crystal; symmetry; case; theory; remark; result
HfZnO3; R-3; -; PET-MAD-S 1.6 (machine-learned potential); without LO-TO splitting; highest zone-center phonon frequency 668 cm⁻¹
Nb5Ta; Cmmm; -; DFT-HSE06; -; "density of states within about 0.2 eV of the Fermi level 1.191 states/eV per atom; shear modulus (Hill average) 34.29 GPa; Young's modulus (Hill average) 96.92 GPa; Poisson's ratio (Hill average) 0.413; longitudinal speed of sound in a polycrystal 4.815 km/s; transverse speed of sound in a polycrystal 1.854 km/s"
Al2InPdBa; I4mm; -; SevenNet-l3i5 (machine-learned potential); -; lowest optical phonon at the zone centre (negative if imaginary) 44.91 cm⁻¹
Hg2Zn2SSeTe2; Fmm2; -; DFT-r2SCAN; -; "highest zone-centre vibration of the computed cell 256.8 cm⁻¹; energy of mixing from Hg4SSeTe2 and Zn4SSeTe2 in the I-42m structure 14.13 meV/atom"
Zr2TiAg; P4/mmm; -; DFT-HSE06; -; volume 20.2 Å³ per atom
InAlAsSb; P2221; -; DFT-HSE06; -; computed smallest direct gap 0.838 eV
In3Ga2As2Bi3; R3m; keeping the In3Ga2As2Sb3 lattice; HISS; -; computed band gap 0.00 eV
HfVS2Te2; P-6m2; -; r²SCAN+rVV10+SOC; -; "density of states within about 0.2 eV of the Fermi level 0.342 states/eV per atom; largest spin moment on one atom 1.270 μB; largest orbital moment on one atom, in size 0.004 μB"